amorphous multicomponent oxide with In, Ga and Zn cations in a mole ratio of 1:4:1, Zn atom (bonded to 4 O; 3.89 Å from the defect) at an O vacancy with one H 3.1 Å away (charge -1; as H on metal; the missing O was bonded to 3 Ga; the metals nearest to the vacant site are Ga at 1.6 Å, Ga at 2.3 Å, Ga at 2.6 Å, Ga at 3.0 Å and Zn at 3.2 Å) by DFT-r2SCAN (remark: not checked against measurements; a learned potential made the glass; it may ionize in a larger cell; metals trap two of the electrons, and in HSE06 such forms are almost never as stable as charge +1; includes a lasting rearrangement of the glass; without the cell's charged background, about 0.2 eV higher per unit of positive charge; with the core hole its sign may differ) → initial-state zinc 1s core-electron binding energy minus its mean value in the film without defects 0.06 eV, Zn 1s BE shift (initial state only, same atom, defective minus pristine) -0.03 eV
amorphous ternary oxide containing indium and zinc in a mole ratio of 1 to 3, Zn atom (bonded to 4 O; 3.08 Å from the defect) at interstitial H (charge +1; as a hydroxyl; nearest metals Zn at 2.3 Å, Zn at 2.5 Å, In at 2.8 Å, In at 2.8 Å and In at 3.0 Å) by DFT-r2SCAN (remark: not checked against measurements; a learned potential made the glass; includes a lasting rearrangement of the glass; without the cell's charged background, about 0.2 eV higher per unit of positive charge; with the core hole its sign may differ) → initial-state zinc 1s core-electron binding energy minus its mean value in the film without defects 0.15 eV, Zn 1s BE shift (initial state only, same atom, defective minus pristine) -0.08 eV
amorphous multicomponent oxide with In, Ga and Zn cations in a mole ratio of 1:3:6, Zn atom (neighbours O at 1.95, 1.98 and 2.12 Å; H at 1.57 Å; nearest metal Zn at 2.58 Å; 1.57 Å from the defect) at interstitial H (charge -1; as H on metal; nearest metals Zn at 1.6 Å, Zn at 1.8 Å, Zn at 2.6 Å, Ga at 2.9 Å and Ga at 3.4 Å) by DFT-r2SCAN (remark: not checked against measurements; a learned potential made the glass; usually not the lowest form at this charge; includes a lasting rearrangement of the glass; without the cell's charged background, about 0.2 eV higher per unit of positive charge; with the core hole its sign may differ) → initial-state zinc 1s core-electron binding energy minus its mean value in the film without defects 0.70 eV, Zn 1s BE shift (initial state only, same atom, defective minus pristine) 0.00 eV
amorphous In-Ga-Zn oxide (In:Ga:Zn = 2:3:1), Zn atom (bonded to 5 O; 3.23 Å from the defect) at interstitial H (charge -1; as a hydroxyl; nearest metals Zn at 2.3 Å, Zn at 2.4 Å, Ga at 2.5 Å, Ga at 2.6 Å and Zn at 2.7 Å) by DFT-r2SCAN (remark: not checked against measurements; a learned potential made the glass; metals trap two of the electrons, and in HSE06 such forms are almost never as stable as charge +1; without the cell's charged background, about 0.2 eV higher per unit of positive charge; with the core hole its sign may differ) → initial-state zinc 1s core-electron binding energy minus its mean value in the film without defects 0.11 eV, Zn 1s BE shift (initial state only, same atom, defective minus pristine) -0.02 eV
amorphous multicomponent oxide with In, Ga and Zn cations in a mole ratio of 5:1:6, Zn atom (neighbours O at 1.94, 1.98 and 2.03 Å; H at 1.74 Å; nearest metal Zn at 3.01 Å; 1.74 Å from the defect) at an O vacancy holding one H (charge +1; as H on metal; the missing O was bonded to 4 Zn; nearest metals Zn at 1.9 Å, Zn at 1.9 Å, Zn at 1.9 Å, Zn at 2.2 Å and Ga at 3.4 Å) by DFT-r2SCAN (remark: not checked against measurements; a learned potential made the glass; without the cell's charged background, about 0.2 eV higher per unit of positive charge; with the core hole its sign may differ) → initial-state zinc 1s core-electron binding energy minus its mean value in the film without defects 0.61 eV, Zn 1s BE shift (initial state only, same atom, defective minus pristine) 0.78 eV
amorphous multicomponent oxide with In, Ga and Zn cations in a mole ratio of 2:1:3, Zn atom (bonded to 4 O; 2.80 Å from the defect) at interstitial H (charge -1; as H on metal; nearest metals Zn at 1.6 Å, Zn at 1.7 Å, Zn at 2.8 Å, Zn at 2.8 Å and Ga at 3.0 Å) by DFT-r2SCAN (remark: not checked against measurements; a learned potential made the glass; usually not the lowest form at this charge; without the cell's charged background, about 0.2 eV higher per unit of positive charge; with the core hole its sign may differ) → initial-state zinc 1s core-electron binding energy minus its mean value in the film without defects -0.03 eV, Zn 1s BE shift (initial state only, same atom, defective minus pristine) -0.02 eV
amorphous ternary oxide containing indium and zinc in a mole ratio of 1 to 2, Zn atom (bonded to 4 O; 2.98 Å from the defect) at an O vacancy (charge +2; the missing O was bonded to 1 In and 3 Zn; nearest metals Zn at 1.9 Å, Zn at 2.3 Å, In at 2.3 Å, Zn at 2.6 Å and Zn at 2.9 Å) by DFT-r2SCAN (remark: not checked against measurements; a learned potential made the glass; without the cell's charged background, about 0.2 eV higher per unit of positive charge; with the core hole its sign may differ) → initial-state zinc 1s core-electron binding energy minus its mean value in the film without defects 0.04 eV, Zn 1s BE shift (initial state only, same atom, defective minus pristine) 0.00 eV
amorphous ternary oxide containing gallium and zinc in a mole ratio of 1 to 5, Zn atom (bonded to 4 O; 3.22 Å from the defect) at an O vacancy holding one H (charge +1; as H on metal; the missing O was bonded to 1 Ga and 2 Zn; nearest metals Zn at 1.7 Å, Zn at 1.9 Å, Ga at 2.4 Å, Zn at 2.8 Å and Zn at 2.8 Å) by DFT-r2SCAN (remark: not checked against measurements; a learned potential made the glass; without the cell's charged background, about 0.2 eV higher per unit of positive charge; with the core hole its sign may differ) → initial-state zinc 1s core-electron binding energy minus its mean value in the film without defects -0.07 eV, Zn 1s BE shift (initial state only, same atom, defective minus pristine) 0.07 eV
amorphous ternary oxide containing gallium and zinc in a mole ratio of 2 to 1, Zn atom (bonded to 4 O; 3.98 Å from the defect) at interstitial H (charge -1; as a hydroxyl; nearest metals Ga at 2.4 Å, Zn at 2.5 Å, Ga at 2.7 Å, Zn at 2.8 Å and Ga at 2.9 Å) by DFT-r2SCAN (remark: not checked against measurements; a learned potential made the glass; metals trap two of the electrons; includes a lasting rearrangement of the glass; without the cell's charged background, about 0.2 eV higher per unit of positive charge; with the core hole its sign may differ) → initial-state zinc 1s core-electron binding energy minus its mean value in the film without defects -0.08 eV, Zn 1s BE shift (initial state only, same atom, defective minus pristine) -0.08 eV
amorphous Ga-Zn oxide (Ga:Zn = 1:1), Zn atom (neighbours O at 1.94, 1.95 and 2.15 Å; H at 1.62 Å; nearest metal Zn at 2.78 Å; 1.62 Å from the defect) at an O vacancy with one H 2.2 Å away (charge -1; as H on metal; the missing O was bonded to 2 Ga and 2 Zn; the metals nearest to the vacant site are Ga at 1.4 Å, Ga at 1.6 Å, Zn at 2.1 Å, Zn at 2.6 Å and Zn at 2.7 Å) by DFT-r2SCAN (remark: not checked against measurements; a learned potential made the glass; metals trap two of the electrons; without the cell's charged background, about 0.2 eV higher per unit of positive charge; with the core hole its sign may differ) → initial-state zinc 1s core-electron binding energy minus its mean value in the film without defects 0.36 eV, Zn 1s BE shift (initial state only, same atom, defective minus pristine) 0.49 eV
amorphous multicomponent oxide with In, Ga and Zn cations in a mole ratio of 1:2:1, Zn atom (bonded to 4 O; 2.75 Å from the defect) at an O vacancy holding one H (charge +1; as H on metal; the missing O was bonded to 1 In and 2 Ga; nearest metals Ga at 1.8 Å, In at 2.3 Å, Zn at 2.8 Å, Zn at 2.8 Å and Zn at 3.1 Å) by DFT-r2SCAN (remark: not checked against measurements; a learned potential made the glass; without the cell's charged background, about 0.2 eV higher per unit of positive charge; with the core hole its sign may differ) → initial-state zinc 1s core-electron binding energy minus its mean value in the film without defects -0.38 eV, Zn 1s BE shift (initial state only, same atom, defective minus pristine) 0.08 eV
amorphous multicomponent oxide with In, Ga and Zn cations in a mole ratio of 2:1:2, Zn atom (with a share of the trapped electrons; neighbours O at 1.89, 1.89 and 1.93 Å; nearest metal Zn at 2.85 Å; 2.54 Å from the defect) at an O vacancy (charge 0; the missing O was bonded to 1 In and 3 Zn; nearest metals Zn at 1.5 Å, In at 1.9 Å, Zn at 2.3 Å, Zn at 2.5 Å and Zn at 3.7 Å) by DFT-r2SCAN (remark: not checked against measurements; a learned potential made the glass; with the core hole its sign may differ) → initial-state zinc 1s core-electron binding energy minus its mean value in the film without defects 0.91 eV, Zn 1s BE shift (initial state only, same atom, defective minus pristine) 0.59 eV
amorphous ternary oxide containing indium and zinc in a mole ratio of 5 to 1, Zn atom (neighbours O at 2.01, 2.02, 2.03, 2.11 and 2.35 Å; nearest metal In at 2.84 Å), defect-free, quenched sample 4 by DFT-r2SCAN (remark: not checked against measurements; a learned potential made the glass) → initial-state zinc 1s core-electron binding energy minus its mean value in the film without defects 0.24 eV
amorphous multicomponent oxide with In, Ga and Zn cations in a mole ratio of 3:1:1, Zn atom (neighbours O at 1.94, 1.95 and 1.99 Å; H at 1.70 Å; nearest metal In at 3.04 Å; 1.7 Å from the defect) at an O vacancy holding one H (charge -1; as H on metal; the missing O was bonded to 2 In and 2 Zn; nearest metals Zn at 1.8 Å, Zn at 1.9 Å, In at 2.1 Å, In at 2.6 Å and Zn at 3.7 Å) by DFT-r2SCAN (remark: not checked against measurements; a learned potential made the glass; it may ionize in a larger cell; metals trap two of the electrons, and in HSE06 such forms are almost never as stable as charge +1; without the cell's charged background, about 0.2 eV higher per unit of positive charge; with the core hole its sign may differ) → initial-state zinc 1s core-electron binding energy minus its mean value in the film without defects 0.67 eV, Zn 1s BE shift (initial state only, same atom, defective minus pristine) 0.79 eV
amorphous In-Ga-Zn oxide (In:Ga:Zn = 1:3:2), Zn atom (bonded to 4 O; 3.73 Å from the defect) at an O vacancy with one H 2.2 Å away (charge -1; as H on metal; the missing O was bonded to 3 Ga; the metals nearest to the vacant site are Ga at 1.6 Å, Ga at 1.6 Å, Ga at 2.5 Å, Ga at 3.2 Å and Ga at 3.3 Å) by DFT-r2SCAN (remark: not checked against measurements; a learned potential made the glass; metals trap two of the electrons, and in HSE06 such forms are almost never as stable as charge +1; without the cell's charged background, about 0.2 eV higher per unit of positive charge; with the core hole its sign may differ) → initial-state zinc 1s core-electron binding energy minus its mean value in the film without defects -0.56 eV, Zn 1s BE shift (initial state only, same atom, defective minus pristine) -0.06 eV
amorphous ternary oxide containing indium and zinc in a mole ratio of 1 to 5, Zn atom (bonded to 4 O; 3.37 Å from the defect) at an O vacancy (charge +2; the missing O was bonded to 1 In and 2 Zn; nearest metals In at 2.1 Å, Zn at 2.3 Å, Zn at 2.4 Å, Zn at 3.1 Å and Zn at 3.1 Å) by DFT-r2SCAN (remark: not checked against measurements; a learned potential made the glass; without the cell's charged background, about 0.2 eV higher per unit of positive charge; with the core hole its sign may differ) → initial-state zinc 1s core-electron binding energy minus its mean value in the film without defects -0.04 eV, Zn 1s BE shift (initial state only, same atom, defective minus pristine) -0.12 eV
amorphous ternary oxide containing indium and zinc in a mole ratio of 1 to 1, Zn atom (bonded to 4 O; 3.62 Å from the defect) at an O vacancy with one H 2.2 Å away (charge -1; as H on metal; the missing O was bonded to 2 In and 1 Zn; the metals nearest to the vacant site are Zn at 1.7 Å, In at 1.7 Å, In at 1.9 Å, Zn at 3.1 Å and Zn at 3.5 Å) by DFT-r2SCAN (remark: not checked against measurements; a learned potential made the glass; it may ionize in a larger cell; metals trap two of the electrons, and in HSE06 such forms are almost never as stable as charge +1; without the cell's charged background, about 0.2 eV higher per unit of positive charge; with the core hole its sign may differ) → initial-state zinc 1s core-electron binding energy minus its mean value in the film without defects 0.26 eV, Zn 1s BE shift (initial state only, same atom, defective minus pristine) 0.08 eV
amorphous InGaZnO4 with a low mass density of 4.75 g cm⁻³, Zn atom (neighbours O at 1.93, 1.96, 2.08 and 2.14 Å; nearest metal In at 3.08 Å; 1.91 Å from the defect) at an O vacancy (charge +2; the missing O was bonded to 1 In, 1 Ga and 2 Zn; nearest metals Zn at 1.9 Å, Ga at 2.2 Å, In at 2.6 Å, Zn at 2.7 Å and Zn at 3.0 Å) by DFT-r2SCAN (remark: not checked against measurements; a learned potential made the glass; includes a lasting rearrangement of the glass; without the cell's charged background, about 0.2 eV higher per unit of positive charge; with the core hole its sign may differ) → initial-state zinc 1s core-electron binding energy minus its mean value in the film without defects 0.17 eV, Zn 1s BE shift (initial state only, same atom, defective minus pristine) 0.59 eV
amorphous ternary oxide containing gallium and zinc in a mole ratio of 5 to 1, Zn atom (bonded to 4 O; 3.36 Å from the defect) at interstitial H (charge +1; as a hydroxyl; nearest metals Ga at 2.4 Å, Ga at 2.4 Å, Ga at 2.8 Å, Ga at 3.0 Å and Ga at 3.1 Å) by DFT-r2SCAN (remark: not checked against measurements; a learned potential made the glass; without the cell's charged background, about 0.2 eV higher per unit of positive charge; with the core hole its sign may differ) → initial-state zinc 1s core-electron binding energy minus its mean value in the film without defects -0.07 eV, Zn 1s BE shift (initial state only, same atom, defective minus pristine) 0.06 eV
amorphous Ga-Zn oxide (Ga:Zn = 1:2), Zn atom (bonded to 4 O; 3.57 Å from the defect) at an O vacancy (charge 0; the missing O was bonded to 1 Ga and 2 Zn; nearest metals Zn at 1.3 Å, Ga at 1.6 Å, Zn at 1.7 Å, Zn at 3.4 Å and Ga at 3.5 Å) by DFT-r2SCAN (remark: not checked against measurements; a learned potential made the glass; with the core hole its sign may differ) → initial-state zinc 1s core-electron binding energy minus its mean value in the film without defects -0.42 eV, Zn 1s BE shift (initial state only, same atom, defective minus pristine) -0.26 eV
amorphous ternary oxide containing indium and zinc in a mole ratio of 2 to 1, Zn atom (bonded to 4 O; 3.72 Å from the defect) at interstitial H (charge -1; as H on metal; nearest metals In at 1.7 Å, Zn at 1.8 Å, In at 2.1 Å, In at 3.3 Å and In at 3.4 Å) by DFT-r2SCAN (remark: not checked against measurements; a learned potential made the glass; usually not the lowest form at this charge; without the cell's charged background, about 0.2 eV higher per unit of positive charge; with the core hole its sign may differ) → initial-state zinc 1s core-electron binding energy minus its mean value in the film without defects 0.32 eV, Zn 1s BE shift (initial state only, same atom, defective minus pristine) -0.20 eV
amorphous multicomponent oxide with In, Ga and Zn cations in a mole ratio of 1:1:4, Zn atom (bonded to 4 O; 2.35 Å from the defect) at interstitial H (charge -1; as a hydroxyl; nearest metals Zn at 2.3 Å, Zn at 2.5 Å, Zn at 2.5 Å, Zn at 2.6 Å and Ga at 2.9 Å) by DFT-r2SCAN (remark: not checked against measurements; a learned potential made the glass; it may ionize in a larger cell; metals trap two of the electrons, and in HSE06 such forms are almost never as stable as charge +1; includes a lasting rearrangement of the glass; without the cell's charged background, about 0.2 eV higher per unit of positive charge; with the core hole its sign may differ) → initial-state zinc 1s core-electron binding energy minus its mean value in the film without defects -0.10 eV, Zn 1s BE shift (initial state only, same atom, defective minus pristine) 0.07 eV
amorphous multicomponent oxide with In, Ga and Zn cations in a mole ratio of 3:2:1, Zn atom (bonded to 4 O; 3.37 Å from the defect) at interstitial H (charge -1; as a hydroxyl; nearest metals Ga at 2.4 Å, Ga at 2.5 Å, In at 2.6 Å, In at 2.9 Å and Ga at 3.3 Å) by DFT-r2SCAN (remark: not checked against measurements; a learned potential made the glass; metals trap two of the electrons, and in HSE06 such forms are almost never as stable as charge +1; without the cell's charged background, about 0.2 eV higher per unit of positive charge; with the core hole its sign may differ) → initial-state zinc 1s core-electron binding energy minus its mean value in the film without defects 0.17 eV, Zn 1s BE shift (initial state only, same atom, defective minus pristine) 0.15 eV